DFT results

Compound, Case, Functional, Remark, Result
low-density a-InGaZnO₄ model with ρ = 4.75 g·cm⁻³, "O atom (neighbours Zn at 1.92 Å (which has 4 O), In at 2.04 Å (4 O), In at 2.11 Å (5 O); 3.0 Å from the defect) at an O vacancy (charge 0; the missing O was bonded to 2 In and 1 Ga; nearest metals Ga at 1.6 Å, In at 1.8 Å, In at 2.4 Å, Ga at 3.4 Å and In at 3.6 Å)", LAK ΔSCF on r2SCAN geometries, not checked against measurements; a learned potential made the glass, XPS chemical shift ΔEb of the O 1s level relative to its mean in the defect-free film -0.12 eV
α-cristobalite SiO₂(101) surface with 4.9 single silanol groups per nm², "O atom (in CH2O; bonded to C, and to Si of the surface) of reacted HCHO (turned into CH3O2 (with OH from the slab, on Si)), adsorbate coverage of 0.61 per nm²", HSE06 ΔSCF on r2SCAN+rVV10 geometries, not checked against measurements; other products may be lower, O 1s binding energy minus that of O bonded to C in gaseous HCHO -1.33 eV